RaSrHf₂O₆ (Cmcm); GGA-PBEsol; density ρ 8.95 g/cm^3
SrB₄O₇ (strontium tetraborate) (Pmn2₁); r2SCAN+rVV10; density ρ 4.05 g/cm^3; decomposition energy ΔE_d (compound minus competing phases) -48 meV per atom; cohesive energy per atom 6.81 eV/atom; vs lab value: density = 4 g/cm³
WFeP₂ (P6₃/mmc), without spin polarization; r2SCAN meta-GGA; density ρ 9.57 g/cm^3
Sr₃Ru(CN)₄ (P1); r2SCAN+rVV10; density ρ 3.72 g/cm^3; cohesive energy per atom 5.80 eV/atom
CaSnN₂ (Pna2₁); r2SCAN meta-GGA; density ρ 4.70 g/cm^3; decomposition energy ΔE_d (compound minus competing phases) 25 meV per atom; cohesive energy per atom 4.31 eV/atom
Li₄Cu₂NiO₅ (C2/m); r2SCAN meta-GGA; density ρ 4.61 g/cm^3; decomposition energy ΔE_d (compound minus competing phases) 82 meV per atom; cohesive energy per atom 4.14 eV/atom
MgIrH (P4/mmm); r2SCAN meta-GGA; density ρ 10.98 g/cm^3; cohesive energy per atom 4.05 eV/atom; DOS at the Fermi level 0.28 per eV per atom
NaMgN (P4/nmm); rev-vdW-DF2; density ρ 2.46 g/cm^3; decomposition energy ΔE_d (compound minus competing phases) 105 meV per atom
Sr₃TlAs₃ (Cm); r2SCAN meta-GGA; density ρ 5.43 g/cm^3; decomposition energy ΔE_d (compound minus competing phases) 81 meV per atom; cohesive energy per atom 3.32 eV/atom; DOS at the Fermi level 0.10 per eV per atom
BaSrTi₂O₆ (BST50) (Pmm2); r2SCAN meta-GGA; density ρ 5.55 g/cm^3; decomposition energy ΔE_d (compound minus competing phases) 6 meV per atom; cohesive energy per atom 6.45 eV/atom
BaCu₂Ge₂ (I4/mmm); r2SCAN meta-GGA; density ρ 6.78 g/cm^3; decomposition energy ΔE_d (compound minus competing phases) 37 meV per atom; cohesive energy per atom 3.86 eV/atom; DOS at the Fermi level 0.37 per eV per atom
Na₄MgCr₃O₁₂ (Cc); r2SCAN meta-GGA; density ρ 2.96 g/cm^3; decomposition energy ΔE_d (compound minus competing phases) -3 meV per atom; cohesive energy per atom 4.66 eV/atom
LiZnGa (P63/mmc); r2SCAN meta-GGA; density ρ 5.07 g/cm^3; cohesive energy per atom 2.20 eV/atom; DOS at the Fermi level 0.24 per eV per atom
MgGa₂Sb₂Te (P6₃/mmc); rev-vdW-DF2; density ρ 4.79 g/cm^3; decomposition energy ΔE_d (compound minus competing phases) 226 meV per atom; DOS at the Fermi level 0.30 per eV per atom
Ni3Sn-type La₃Al; r2SCAN+rVV10; density ρ 6.07 g/cm^3; decomposition energy ΔE_d (compound minus competing phases) -31 meV per atom; cohesive energy per atom 4.37 eV/atom; DOS at the Fermi level 1.12 per eV per atom; vs lab value: density = 5.971 g/cm³ (hexagonal, X-ray density)
4H-lead diiodide; r2SCAN+rVV10; density ρ 6.01 g/cm^3; decomposition energy ΔE_d (compound minus competing phases) -732 meV per atom; cohesive energy per atom 2.74 eV/atom; vs lab value: PbI2 (P-3m1): cohesive energy = 1.97 eV per atom; PbI2 (hexagonal, layered, P-3m1): density = 6.2 g/cm³
LiBa2NpO6 (Fm-3m); r2SCAN meta-GGA; density ρ 6.96 g/cm^3; decomposition energy ΔE_d (compound minus competing phases) -18 meV per atom; cohesive energy per atom 5.65 eV/atom
Sc2ZrO5 (P-1); r2SCAN meta-GGA; density ρ 4.63 g/cm^3; decomposition energy ΔE_d (compound minus competing phases) 24 meV per atom; cohesive energy per atom 7.28 eV/atom
DyScCuAg₃ (P4mm); r2SCAN meta-GGA; density ρ 8.71 g/cm^3; decomposition energy ΔE_d (compound minus competing phases) 42 meV per atom; DOS at the Fermi level 0.36 per eV per atom
K₃Be₂F₇ (P4̄2₁m), without spin polarization; r2SCAN+rVV10; density ρ 2.28 g/cm^3; cohesive energy per atom 4.72 eV/atom
AgGeBr₃ (R3c); r2SCAN+rVV10; density ρ 5.04 g/cm^3; decomposition energy ΔE_d (compound minus competing phases) 23 meV per atom; cohesive energy per atom 2.82 eV/atom
Cs₂SrTa₂O₇ (C2/c); r2SCAN meta-GGA; density ρ 5.97 g/cm^3; cohesive energy per atom 6.10 eV/atom
CuAg₅Al₂ (P4/mmm); r2SCAN+rVV10; density ρ 8.69 g/cm^3; decomposition energy ΔE_d (compound minus competing phases) 40 meV per atom; cohesive energy per atom 3.49 eV/atom; DOS at the Fermi level 0.24 per eV per atom
LiFeSe₂ (I4̄2d); r2SCAN+rVV10; density ρ 4.05 g/cm^3; cohesive energy per atom 3.75 eV/atom